Calculations on wurtzite AlN with Zn on 16.7% of the cation sites and Hf on 16.7% of the cation sites ((0001) film at +3% biaxial strain, one quasi-random Al32Zn8Hf8N48 cell) with r2SCAN+rVV10 (remark: this method missed its lab check) yield an electromechanical coupling kt² of 26.2 %.
With RPBE-D3//r2SCAN+rVV10, we obtain for acetylacetone (enol) adsorbed on Si(100)-(2×1), with one Cl on each dimer atom (associative (non-dissociative) adsorption at 0.85 nm⁻²) (remark: not checked against measurements) an adsorption energy (negative if bound) of -0.35 eV.
Calculations on a free-standing HfO2 slab (parent phase: monoclinic P21/c, orientation: (100), cation layers: 8) (adsorbate-free) with r2SCAN on r2SCAN+rVV10 geometries (remark: not checked against measurements) yield a surface energy (mean of both faces) of 1.96 J/m², an energy relative to the bulk monoclinic (P21/c) phase of 416.8 meV per cation and a magnitude of the difference between its faces' vacuum levels of 0.00 eV.
With PBE0-D3(BJ)//ωB97X-D3(BJ), we obtain for gaseous Ir(EtCp)(CO) (name: carbonyl(ethylcyclopentadienyl)iridium) (remark: not checked against measurements) an anion vertical detachment energy of 1.72 eV.
Calculations on a free-standing (111) slab of polar orthorhombic (Pca21) ZrO2 with 3 cation layers (polarization along c, 1 F⁻ adsorbed on the positive surface and 1 O replaced by F on the negative surface per 46 Å² cell) with r2SCAN+rVV10 (remark: not checked against measurements; the k-mesh can miss a band edge) yield an electron affinity (from the bulk band edge, polarization's positive face) of 3.20 eV and an electron affinity (from the bulk band edge, polarization's negative face) of 2.88 eV.
With PBE0-D3(BJ)//ωB97X-D3(BJ), we obtain for neutral loss of SiH3 on electron ionization of gaseous Si(SiH3)2 (products: Si(SiH3)⁺ + SiH3 + 2 e⁻) (remark: not checked against measurements) a thermochemical threshold energy at 0 K of 10.42 eV.
Calculations on the reaction [C5H7O2]* + MoCl5 → Cl* + [C5H7O2]MoCl4* at a full inhibitor layer of acetylacetone (enol) (bound by Hacac + OH* → C5H7O2* + H2O; 2.8 per nm²), less one molecule per cell, on Cu2O(100) with 5.6 bridging OH per nm² (a model of copper's native oxide) (1.43 nm² cell, gas at 10 Pa) with transition-state theory on HSE06-D3(BJ)//r2SCAN+rVV10 (remark: not checked against measurements; its electronic state is in doubt; with estimated vibrations) yield a log10 of the rate constant of the reaction from the adsorbed state in s⁻¹ (400 °C) of 1.1.
With HSE06 (partly with r2SCAN force constants) + T-matrix and Boltzmann transport, we obtain for a substitutional sodium impurity at the magnesium site in cubic MgO [Fm-3m] (-1 charge state, 1 × 10²⁰ defects per cm³, excluding phonon scattering by free carriers) (remark: the same calculation in r2SCAN missed its lab check on dopants that give free carriers; the defect's scattering is probably a little low) a mean phonon-defect scattering rate (2 THz) of 0.046 ns⁻¹, a mean phonon-defect scattering rate (3 THz) of 0.26 ns⁻¹, a mean phonon-defect scattering rate (4 THz) of 0.86 ns⁻¹, a mean phonon-defect scattering rate (6 THz) of 5.0 ns⁻¹, a mean phonon-defect scattering rate (8 THz) of 38 ns⁻¹ and a mean phonon-defect scattering rate (12 THz) of 81 ns⁻¹.
With B3LYP-D4/C-PCM with 12 explicit outer waters, we obtain for [Sb(C2H3O2)(OH)3]− in water (seesaw, singlet, ligand bound by 1 carboxyl O; ligand, in any protonation state: acetate) a mean bond length from Sb to the ligand's carboxyl O of 2.578 Å, a mean bond length from Sb to hydroxide of 2.036 Å, a number of hydrogen bonds donated to the outer waters of 2 and a number of hydrogen bonds accepted from the outer waters of 7.
With B2GP-PLYP-D3(BJ)//ωB97X-D3(BJ), we obtain for the gas-phase EI fragmentation RhCl2Br + e⁻ → [RhCl2]⁺ + Br + 2e⁻ (remark: not checked against measurements; a ground state's spin is unsure) a thermochemical threshold energy at 0 K of 11.79 eV.
With r2SCAN+rVV10, we obtain for the reaction [C6H5N]H* + Ru(EtCp)(dmpd) → [C6H5N]Ru(EtCp)* + Hdmpd (Ru(EtCp)(dmpd) = (2,4-dimethylpentadienyl)(ethylcyclopentadienyl)ruthenium) at a full inhibitor layer of aniline (bound by aniline → C6H6N* + ½ H2; 1.9 per nm²) on clean Ru(0001) (1.57 nm² of surface per supercell) (remark: not checked against measurements) a transition-state energy (relative to the separated reactants) of 1.06 eV, an activation barrier (from the adsorbed state) of 2.15 eV, a reaction energy (from the separated reactants to the adsorbed products) of 0.54 eV and a reaction energy (from the separated reactants to the separated products) of -0.93 eV.
With r2SCAN + T-matrix and Boltzmann transport, we obtain for a substitutional fluorine impurity at the phosphorus site in zinc blende AlP (q = 0, F displaced into an interstitial–vacancy-like geometry, n_def = 1 × 10²⁰ cm⁻³) (remark: this method missed its lab check) a reduction of the lattice thermal conductivity at 300 K of 59 % and an added thermal resistivity at 300 K of 14 m K/kW.